Calculated properties

| Compound | Space group | Case | Functional | Calculated E_gap [eV] |
|---|---|---|---|---|
| SnPb₄Se₃Te₂ | I4mm | +2% (001) biaxial strain | PBEsol | 0.18 |
| RaIrNiSe6 | P-6m2 | - | PBEsol | 0.00 |
| TaNaI₆ | C2/m | -2% (010) biaxial strain | r2SCANh | 1.75 |
| Co₂CrGe | P4/mmm | +0.8% (110) biaxial strain | PBEsol+DMFT | 0.00 |
| Al₃In₃P₅Sb | P3m1 | - | PBEsol | 0.00 |
| La2Nb2SiO9 | C2/m | - | evGW@r2SCAN | 2.22 |
| Ga₂Cu₃Au₃ | Pmmm | - | r2SCAN | 0.00 |
| RuAgF6 | R-3 | -2.4% uniaxial strain along [0001] | HSE06 | 2.41 |
| C₆H₄N₂O | P2₁/c | P = 2 GPa | HSE06+D3 | 3.44 |
| Ge₃Si₄C₃ | Cm | P = 4 GPa | HSE06 | 0.00 |
| YAsTe | Pnma | [001]–[100] shear strain: +1.5% | optB88-vdW | 0.00 |
| Ga₃Cd₂ZnV | C2/m | - | HSE12 | 0.00 |